Simulation summary

| Crystal | Space group | Case | Method | Remark | Magnetization M [μ_B/atom] |
|---|---|---|---|---|---|
| O3-potassium chromium disulfide | - | -3.6% biaxial strain in the (0001) plane | r²SCAN | - | 0.75 |
| Ta₃Mn₃Sb₂ | No. 25 | - | vdW-DF-cx | - | 0.68 |
| Ag₂PbTiO₄ | No. 119 | - | GGA-PBE | - | 0.02 |
| antifluorite potassium hexachlororhenate | - | - | GGA-PBEsol | not the ground state | 0.33 |